First-principles data

| Formula | System | Method | Remark | Mean tilt angle θ of the tails relative to the surface normal [deg] |
|---|---|---|---|---|
| bare (110)-oriented NiAl surface | ordered monolayer of the phosphonic acid C11H23O3P (R-PO(OH)2 → RPO3H* + ½ H2, R = undec-10-enyl), 3.46 molecules per square nanometre, with 2 in the computational cell | rev-vdW-DF2 | this kind of calculation missed its lab check; such tilts were far too large | 50 |
| hydroxylated wurtzite ZnO(0001), with 5.6 bridging OH per nm² | ordered monolayer of the silanetriol C18H40O3Si (O-H* + R-Si(OH)3 → O-Si(OH)2R* + H2O, R = octadecyl), 3.7 molecules per square nanometre, with 2 in the computational cell | rev-vdW-DF2 | this kind of calculation missed its lab check; the polar slab has an unscreened field; such tilts were far too large; the silanes aren't cross-linked; protons moved, so the layer isn't quite the equation's product; includes a rearrangement of the surface | 50.5 |
| pristine Ta-terminated θ-TaN (0001) surface | ordered monolayer of the carboxylic acid C9H18O2 (R-COOH → RCOO* + ½ H2, R = octyl), 3.84 molecules per square nanometre, with 2 in the computational cell | rev-vdW-DF2 | this kind of calculation missed its lab check; such tilts were far too large; a carboxylate has bent over, and binds through its carbon too | 46.5 |
| bare (100)-oriented MgO surface | ordered monolayer of the amine C18H39N (R-NH2 → RNH2*, R = octadecyl), 3.25 molecules per square nanometre, with 2 in the computational cell | rev-vdW-DF2 | this kind of calculation missed its lab check; such tilts were far too large | 55.5 |
| pristine Pd(111) | ordered monolayer of the amine C4H11N (R-NH2 → RNH2*, R = butyl), 4.36 molecules per square nanometre, with 2 in the computational cell | rev-vdW-DF2 | this kind of calculation missed its lab check; r2SCAN+rVV10's magnetism here may be an artefact; such tilts were far too large | 49.5 |
| unpassivated (110) face of rutile-structured SnO₂ | ordered monolayer of the thiol C10H5F17S (R-SH → RS* + H*, R = 1H,1H,2H,2H-perfluorodecyl, H* on a surface anion), 3.11 molecules per square nanometre, with 2 in the computational cell | rev-vdW-DF2 | this kind of calculation missed its lab check; sensitive to the slab's thickness; such tilts were far too large | 34 |
| bare CoSi2(111), ending in a Si-Co-Si trilayer | ordered monolayer of the amine C6H7N (R-NH2 → RNH2*, R = phenyl), 4.1 molecules per nm², 2 per cell | rev-vdW-DF2 | this kind of calculation missed its lab check; such tilts were far too large; not every molecule is bonded to the surface | 39 |
| bare tetragonal SrTiO3(001), TiO2-ended | ordered monolayer of the sulfonic acid C18H38O3S (R-SO3H → RSO3* + H*, R = octadecyl, H* on a surface anion), 4.95 molecules per square nanometre, with 3 in the computational cell | rev-vdW-DF2 | this kind of calculation missed its lab check; such tilts were far too large | 31.7 |
| pristine Ag(111) | ordered monolayer of the alcohol C12H26O (R-OH → RO* + ½ H2, R = dodecyl), 3.97 molecules per square nanometre, with 2 in the computational cell | rev-vdW-DF2 | this kind of calculation missed its lab check; such tilts were far too large | 45 |
| unpassivated (0001) face of hexagonal La₂O₃ | ordered monolayer of the alcohol C4H10O (R-OH → RO* + H*, R = butyl, H* on a surface anion), 4.99 molecules per square nanometre, with 2 in the computational cell | rev-vdW-DF2 | this kind of calculation missed its lab check; such tilts were far too large; includes a rearrangement of the surface | 12.5 |
| clean α-Al₂O₃(0001) surface | ordered monolayer of the carboxylic acid C7HF5O2 (R-COOH → RCOO* + H*, R = pentafluorophenyl, H* on a surface anion), 2.04 molecules per square nanometre, with 2 in the computational cell | rev-vdW-DF2 | this kind of calculation missed its lab check; such tilts were far too large; a surface atom has sunk, which raises the work function, and another form may be as low | 65.5 |
| pristine Au(111) | ordered monolayer of the carboxylic acid C12H25NO2 (R-COOH → RCOO* + ½ H2, R = 11-aminoundecyl), 5.49 molecules per square nanometre, with 2 in the computational cell | rev-vdW-DF2 | this kind of calculation missed its lab check; such tilts were far too large; without the herringbone reconstruction | 29 |
| bare (101̄0)-oriented AlN surface | ordered monolayer of the phosphonic acid C12H27O3P (R-PO(OH)2 → RPO3H* + H*, R = dodecyl, H* on a surface anion), 4.32 molecules per square nanometre, with 2 in the computational cell | rev-vdW-DF2 | this kind of calculation missed its lab check; such tilts were far too large; protons moved, so the layer isn't quite the equation's product; the molecules pull a cation off the surface, and may etch it | 39.5 |
| bare (101̄0)-oriented GaN surface | ordered monolayer of the thiol C4H10S (R-SH → RS* + H*, R = butyl, H* on a surface anion), 4.06 molecules per square nanometre, with 2 in the computational cell | rev-vdW-DF2 | this kind of calculation missed its lab check; such tilts were far too large | 50 |
| H-terminated Ge(111) (one H per surface Ge atom) | ordered monolayer of the alkyne C12H5F17 (Ge-H* + R-C≡CH → Ge-CH=CHR*, R = 1H,1H,2H,2H-perfluorodecyl), 3.61 molecules per square nanometre, with 2 in the computational cell | rev-vdW-DF2 | this kind of calculation missed its lab check; such tilts were far too large | 30.5 |
| clean β-Ga₂O₃(010) slab | ordered monolayer of the amine C8H19N (R-NH2 → RNH2*, R = octyl), 2.91 molecules per square nanometre, with 2 in the computational cell | rev-vdW-DF2 | this kind of calculation missed its lab check; such tilts were far too large; includes a rearrangement of the surface | 62.5 |
| pristine Ru(0001) | ordered monolayer of the carboxylic acid C7HF5O2 (R-COOH → RCOO* + ½ H2, R = pentafluorophenyl), 3.97 molecules per square nanometre, with 2 in the computational cell | rev-vdW-DF2 | this kind of calculation missed its lab check; such tilts were far too large | 5.5 |